Calculations on Sc₆PdBi₂ (space group P6̄2m, No. 189) with DFT-r2SCAN yield a distance between the nearest scandium and palladium atoms of 2.73 angstrom and a distance between the nearest scandium and bismuth atoms of 3.06 angstrom. With DFT-r2SCAN, we obtain for Ca₂Au₃In (space group Fmmm, No. 69) a distance between the nearest gold and indium atoms of 2.72 angstrom and a distance between the nearest calcium and gold atoms of 3.23 angstrom. Calculations on Zr₂TiPd₄As₄ (space group Pm, No. 6) with DFT-r2SCAN yield a distance between the nearest palladium and arsenic atoms of 2.43 angstrom, a distance between the nearest zirconium and arsenic atoms of 2.66 angstrom and a distance between the nearest titanium and arsenic atoms of 2.68 angstrom. Calculations on Fe₅Ge (space group P3̄m1, No. 164) with DFT-r2SCAN yield a shortest Fe–Fe distance of 2.46 angstrom and a distance between the nearest iron and germanium atoms of 2.50 angstrom. Calculations on SrCu2Ga2 (space group I4/mmm) with DFT-r2SCAN yield a distance between the nearest copper and gallium atoms of 2.50 angstrom and a distance between the nearest strontium and copper atoms of 3.26 angstrom. With r²SCAN+rVV10, we obtain for Na₃DyTm₂Te₆ (space group C2/m, No. 12) a distance between the nearest thulium and tellurium atoms of 3.04 angstrom, a distance between the nearest dysprosium and tellurium atoms of 3.07 angstrom and a distance between the nearest sodium and tellurium atoms of 3.18 angstrom. With DFT-r2SCAN, we obtain for Pr2Co2Al (space group Immm) a shortest Co–Co distance of 2.42 angstrom, a distance between the nearest cobalt and aluminum atoms of 2.55 angstrom and a distance between the nearest praseodymium and cobalt atoms of 3.06 angstrom. Calculations on Ca₄AgZn₃ (space group R3̄m, No. 166) with DFT-r2SCAN yield a distance between the nearest calcium and zinc atoms of 3.12 angstrom and a distance between the nearest calcium and silver atoms of 3.17 angstrom.